| formula | symmetry | system | theory | remark | result |
|---|---|---|---|---|---|
| SiO2 (amorphous, dried, strained and exposed Si, free OH: 1.4/nm²) | - | Si atom (bonded to O and 3 C) of intact adsorbed SiMe3(OEt), adsorbed at an areal density of 0.69/nm² | r2SCAN+rVV10 | one small patch, and a learned potential made the glass; the surface is metastable, as it has a lower form | Si-O bond distance 1.75 Å; shortest Si-C bond distance 1.84 Å; Si-C bond length (max) 1.86 Å; vertical distance above the highest heavy atom of the adsorbate-free surface 1.3 Å |
| Si(100)-(2×1) slab with one OH at the same end of every dimer in a row and one H at the opposite end | - | surface Si atom (bonded to O and 3 Si; 1.5 Å below the surface's top heavy atom; one of 4 alike) | r2SCAN+rVV10 | - | Si-O bond distance 1.67 Å; min. Si-Si bond distance 2.35 Å; maximum Si–Si bond length 2.42 Å |
| gaseous hydroxytrimethylsilane (SiMe3(OH)) | - | Si atom (bonded to O and 3 C), isolated-molecule calculation | r2SCAN+rVV10 | - | Si-O bond distance 1.66 Å; shortest Si-C bond distance 1.86 Å; Si-C bond length (max) 1.87 Å |
| Si0.5Ge0.5(100), with OH on each dimer's Si and H on its Ge, on alternate sides of the row | - | surface Si atom (bonded to O, Si and Ge, and to O of the adsorbate; 1.5 Å below the adsorbate-free surface's top heavy atom) beside reacted CO2 (inserted into a surface Ge-Si bond), coverage 0.82 per nm² | r2SCAN+rVV10 | one random arrangement of the alloy; other products may be lower | Si-O bond distance 1.64 Å; Si-Si bond distance 2.35 Å; Si-Ge bond distance 2.39 Å; distance from surface Si to the bonded O atom of the adsorbate 1.68 Å |
| cubic Y2O3 | Ia-3 | Al on Y's site next to Si on Y's site, charge -1, C1 symmetry | HSE06 at r2SCAN's lattice | the structure may be metastable in r2SCAN | length of the shortest Si–O bond at the defect center 1.726 Å; average Al–O bond length over 3 bonds to the defect Al 1.821 Å |
| pristine W(110) | - | Si atom (bonded to O and 3 C) of intact adsorbed SiMe3(OMe), adsorbed at an areal density of 0.88/nm² | r2SCAN+rVV10 | - | Si-O bond distance 1.72 Å; shortest Si-C bond distance 1.85 Å; Si-C bond length (max) 1.87 Å; vertical distance above the highest heavy atom of the adsorbate-free surface 3.6 Å |